Simulation summary

ScZr2In3 in Cmmm, (100) surface, 4.4 Å thick by r2SCAN -> density of states within about 0.2 eV of the Fermi level 1.522 states/eV per atom
HfTiN in C2/m, (001) surface, 19.4 Å thick by PBEsol -> density of states within about 0.2 eV of the Fermi level 0.793 states/eV per atom
AsP in R-3m by BEEF-vdW -> density of states within about 0.2 eV of the Fermi level 0.138 states/eV per atom
Zr3Fe2Rh, (110)-oriented slab, parent-cubic {110} orientation, with a thickness of about 9 Å by PBEsol -> density of states within about 0.2 eV of the Fermi level 0.764 states/eV per atom, largest spin moment on one atom 0.000 μB